pristine (110) facet of W, ordered monolayer of the phosphonic acid C8H19O3P (R-PO(OH)2 → RPO3H* + ½ H2, R = octyl), 4.72 molecules per nm², 1 per cell by optB88-vdW on rev-vdW-DF2 geometries (remark: not checked against measurements; noisy by about 0.05 eV) -> work function Φ of the uncoated substrate 5.07 eV
GeCl4 adsorbed on Ru(0001), with a full layer of H in fcc hollows, coverage 0.99 per nm², intact by vdW-DF2 (remark: not checked against measurements) -> adsorption energy E_ads (negative = exothermic) -0.39 eV
the reaction Ti(CH3NCH2)(N(CH3)2)Cl2* → Ti(N(CH3)2)Cl2* + CH3NCH2* on Si/Ti-terminated C54-TiSi2(131) (axes a < b < c) by RPBE//rev-vdW-DF2 (remark: this method puts whole depositions too far uphill) -> reaction energy with each species adsorbed separately -1.05 eV
NiAl(110) with 1.1 F per nm² on its terrace, etch step *Al + *F → AlF(g) (the Al is an adatom, and takes F from the terrace), 0.92 nm² cell by r²SCAN+rVV10 (remark: another form of the site takes a further ligand with no barrier) -> ZPE(TS) − ZPE(IS) -0.01 eV, zero-point correction to the reaction energy to the separated products -0.03 eV
cadmium selenide in P6₃mc, No. 186, glide on (101̄0) with slip vector 1/3[1̄21̄0], between atomic planes 2.51 Å apart by PBEsol on r²SCAN geometries (remark: not checked against measurements) -> γus (normal and lateral relaxation) 465 mJ/m²
a-WO₃ with 4.1 OH/nm² (W native oxide model), inhibitor layer of acetic acid (bound by AcOH + OH* → C2H3O2* + H2O), 1.46 nm² cell by rev-vdW-DF2//r²SCAN+rVV10 (remark: r2SCAN+rVV10 missed its lab check on layers' densities and losses; another form might fill its gaps; one patch of a glass that a learned potential made) -> areal density at saturation (limit: no sites left, or further molecules bound more than 0.5 eV less strongly than the first) 2.7 molecules per nm²
amorphous oxide of Ga and Zn in the atomic ratio 1:2, O atom (bonded to 4 Zn; 2.13 Å from the defect) at an O vacancy holding one H (charge -1; as H on metal; the missing O was bonded to 4 Zn; nearest metals Zn at 1.6 Å, Zn at 1.8 Å, Zn at 1.9 Å, Zn at 2.1 Å and Zn at 2.9 Å) by LAK on r²SCAN geometries (remark: such values missed their lab check; a learned potential made the glass; it may ionize in a larger cell; metals trap two of the electrons, and in HSE06 such forms are almost never as stable as charge +1) -> ¹⁷O C_Q 0.36 MHz
surface step RhH(PF₃)₄* + H* → Rh(PF₃)₄* + H₂* on the (111) face of rhodium by optB88-vdW//rev-vdW-DF2 (remark: this method puts whole depositions too far uphill; an adsorbed state has a lower form, perhaps behind a barrier) -> reaction energy with each species adsorbed separately -0.61 eV
gas-phase ligand exchange Pt(CH3)2(cod) + AlCl3 → Pt(CH3)(cod)Cl + Al(CH3)Cl2, cod: 1,5-cyclooctadiene by r²SCAN-D4//ωB97X-D3(BJ) (remark: not checked against measurements) -> molar reaction enthalpy ΔrH at T = 298 K 16.4 kJ mol⁻¹
TaBr₅ bound to hydroxylated α-Al₂O₃(0001), areal density of bridging OH 15.3/nm², coverage 0.73 per nm², intact by HSE06-D3//r²SCAN+rVV10 (remark: not checked against measurements; at best metastable, as a reacted form is lower in r2SCAN+rVV10; a bond of the surface opens) -> adsorption energy E_ads (negative = exothermic) -1.57 eV
a regular Si-O bond near the interface of SiO2 on the polar faces of 4H-SiC, 1.7 Å into the amorphous SiO2 from interface 1, the Si face, (0001), of 4H-SiC against SiO2, total charge 0, reaction: Si-O + H2 → Si-H + H-O by HISS + transition-state theory with a kT/h prefactor (remark: one path at one site in one model; not checked against measurements) -> log₁₀ of the forward reaction rate (s⁻¹) including zero-point energy at 125 °C -28.3, log₁₀ of the forward reaction rate (s⁻¹) including zero-point energy at 400 °C -11.2, log10 kr (s⁻¹, ZPE-corrected, T = 125 °C) -2.6, log10 kr (s⁻¹, ZPE-corrected, T = 400 °C) 4.0
GaEt3 adsorbed on bare CoSi2(111), ending in a Si-Co-Si trilayer, coverage 0.91 per nm², intact by r²SCAN+rVV10 (remark: not checked against measurements; at best metastable, as a reacted form is lower in r2SCAN+rVV10) -> adsorption energy E_ads (negative = exothermic) -0.87 eV
reaction of HfI₄ with Si₂H₆ to form Hf(SiH₃)I₃ and SiH₃I in the gas phase by transition-state theory with Eckart tunneling on ωB97M-V//ωB97X-D3(BJ) (remark: not checked against measurements) -> log10 of the per-collision reaction probability at 100 °C in the high-pressure limit -24.7, log10 of the per-collision reaction probability at 200 °C in the high-pressure limit -20.5, log10 of the per-collision reaction probability at 300 °C in the high-pressure limit -17.8, log10 of the per-collision reaction probability at 400 °C in the high-pressure limit -15.9
β-ZrF4(100) with one added ZrF4 unit, reaction Zr* + F* + C2H6(g) → Zr(C2H5)* + HF(g) at the added Zr atom (originally bonded to 6 F), 1.54 nm² cell by r²SCAN+rVV10 (remark: not checked against measurements) -> energy of reaction for ligand uptake 2.08 eV
gas-phase reaction Al(C2H5)F2 → Al(C2H5)F + F by rev-vdW-DF2//PBE0-D3(BJ) (remark: not checked against measurements) -> enthalpy change for the reaction at 298 K 658.0 kJ mol⁻¹
O diffusion along the Σ3 (110) twist grain boundary in bcc Mo by r²SCAN (remark: this method missed its lab check) -> energy of substitutional O above the most favourable O configuration there 1.27 eV, ΔE(O_i) relative to the most stable O state there 0.00 eV
titanium nitride in Fm3̄m, No. 225, open ledge along [112̄] on the (111) surface terminated by the N layer, unreconstructed, one layer high, from the vicinal (153) surface with terraces 4.5 Å wide, second lowest-energy edge termination in PBEsol at midway chemical potentials, whose least coordinated atom is N with 2 neighbours, stoichiometric by PBEsol (remark: such dipoles came out smaller than the few measured ones) -> step-edge dipole p_step per unit cell along the step (positive if the work function drops) 0.781 D
hydroxylated monoclinic HfO2(001), with 7.6 bridging OH per nm², etch step HF(g) → F (on 1 Hf) + H (on 1 O) (HF splitting its H-F bond, starting over Hf and O), 1.06 nm² cell by r²SCAN+rVV10 (remark: not checked against measurements) -> E(product) − E(separated reactants) -1.67 eV
germanium in Fd3̄m, No. 227, bismuth on a germanium site at a coherent twin boundary (CTB) on (111), charge 0, with its carrier, as in a heavily doped crystal by HSE06 on r²SCAN geometries (VASP) (remark: not checked against measurements; the cell has little or no gap) -> E_seg at the site nearest the fault plane, negative for binding -0.069 eV
La₂TeI₂ in R3̄m, No. 166, r2SCAN structure by LAK (remark: without dispersion, so weakly bound layers or chains may lie too far apart) -> product of bulk resistivity and electron mean free path for current along a, with constant mean free path 24.7 ×10⁻¹⁶ Ω m², (ρ₀λ)_c, constant mean free path 7280 ×10⁻¹⁶ Ω m², ρ·λ (constant-MFP model, with ρ taken as 3/Tr σ) 36.9 ×10⁻¹⁶ Ω m²
gas-phase reaction Ti(nPr)(NMe2)3 → TiH(NMe2)3 + propene by ωB97M(2)//PBE0-D3(BJ) (remark: not checked against measurements) -> ΔH‡_298K for a single step 143.9 kJ mol⁻¹
the gas-phase dissociative ionization e⁻ + CH2OH → CH2 + OH⁺ + 2 e⁻, parent molecule: hydroxymethyl radical by CCSD(T)//ωB97X-D3(BJ) (remark: not checked against measurements) -> thermochemical threshold Eth(0 K) 17.41 eV
indium gallium zinc oxide in R3m, No. 160, substitutional platinum impurity at the indium site (Pt(In)), ordered model, charge +1, no free-carrier scattering, averaged over directions by r²SCAN + T-matrix and Boltzmann transport (remark: this method missed its lab check on dopants that give free carriers; the defect's scattering is probably a little low; the real, disordered material conducts heat much less well) -> number density of defects degrading the 300 K lattice thermal conductivity by 10% 1.2e+20 cm^-3
HZO in Pc, No. 7, substitutional tungsten impurity at the hafnium site (W(Hf)), net spin 2 μB at charge 0 and 3 μB at charge -1 by HSE06 + one-dimensional multiphonon theory (remark: from an extrapolated curve; such values missed their lab check badly, and real capture can be far faster) -> direct non-radiative multiphonon capture cross-section for electrons at 300 K, defect initially in charge state 0 2.9e-16 cm², direct non-radiative multiphonon capture cross-section for electrons at 150 K, defect initially in charge state 0 3.1e-16 cm², direct non-radiative multiphonon capture cross-section for electrons at 450 K, defect initially in charge state 0 2.8e-16 cm², direct multiphonon rate coefficient for electron capture at T = 300 K into the defect with initial charge q = 0 2.6e-09 cm³/s, Ea of the electron capture cross section around 300 K, defect initially in charge state 0 0.00 eV
amorphous indium gallium zinc oxide with an atomic ratio of In:Ga:Zn = 10:1:1, nearest metal to an H on metal at an O vacancy holding two H (charge +2) by r²SCAN (remark: such values missed their lab check, which had only other elements; a learned potential made the glass) -> mean absolute nuclear quadrupole coupling constant C_Q of indium-115 across 4 sites where that atom is indium 173 MHz, magnitude of the ¹¹⁵In NQCC C_Q, lowest of 4 In-occupied sites 62 MHz, ¹¹⁵In nuclear quadrupole coupling constant C_Q (absolute value, maximum over 4 indium sites) 286 MHz, ¹¹⁵In C_Q magnitude std. dev. (1σ, 4 In sites) 97 MHz
4H-SiC in P63mc, P on Si's site next to a vacancy of Si, 4H polytype, charge 0, spin 3/2, on the hexagonal site of Si and the quasi-cubic site of Si, about Cs symmetry, nucleus: P with 4 C at 1.75 to 1.84 Å, part of the defect, 4.91 Å from the atom with the most spin by r²SCAN on HSE06 geometries -> net spin within the atom's Voronoi cell 0.008 electrons
Au adatom on free-standing 1L 1H-WS₂ with a V_W + 3V_S defect complex of adjacent sites, cut from the upper face, where it lands from below by r²SCAN+rVV10 -> QB(Au) -0.14 e, site-projected moment of Au (Hirshfeld scheme) 0.01 μ_B, net magnetic moment (spin) 1 μ_B, shortest gold–tungsten distance 2.69 Å
SiFCH3 adsorbed on Si-terminated hexagonal MoSi2(10-11) by rev-vdW-DF2 -> net charge of the adsorbed species by Bader analysis 0.04 e, change in work function due to adsorption of one adsorbate per 1.07 nm² -0.16 eV, highest harmonic wavenumber of the adsorbate 3032 1/cm
As on S's site in free-standing monolayer 2H-WS2 by rev-vdW-DF2 -> q at EF = E_VBM + Eg/2 -1 e
substitutional N on the O site in amorphous Ga-Zn-O (Ga:Zn = 1:5), at an O site originally bonded to Zn at 1.85 Å, Zn at 1.94 Å, Zn at 2.02 Å, Zn at 2.44 Å by DD-PBE0 (remark: a learned potential made the glass; not checked against measurements, and a related check on crystals missed; a single hole may be bound too weakly; one site in one model; includes a lasting rearrangement of the glass) -> charge-state transition level (+/0) under the CBM 1.35 eV, charge-state transition level (0/−) under the CBM 1.32 eV, charge-state transition level (+/0) referenced to the VBM 2.26 eV, charge-state transition level (0/−) referenced to the VBM 2.30 eV
Ru on W's site in amorphous Ni55W45, mean over sites by PBEsol on r²SCAN geometries (remark: not checked against measurements; a learned potential made the glass; only 1 site gave a value; sites were chosen for an easy hop of the host's atom) -> energy gained on bringing a W vacancy from far away to a neighbouring site 0.01 eV, ΔE‡ for the hop into a neighboring W vacancy 0.80 eV
amorphous In-Ga-Zn oxide (In:Ga:Zn = 1:3:6), Zn atom (bonded to 4 O; 3.97 Å from the defect) at an O vacancy holding one H (charge +1; as H on metal; the missing O was bonded to 1 Ga and 3 Zn; nearest metals Ga at 1.7 Å, Zn at 2.1 Å, Zn at 2.4 Å, Zn at 2.8 Å and Zn at 3.3 Å) by HSE06 on r²SCAN geometries (remark: such values missed their lab check; a learned potential made the glass; the sign means little, as η is near 1) -> ⁶⁷Zn NMR quadrupolar coupling parameter C_Q 31.8 MHz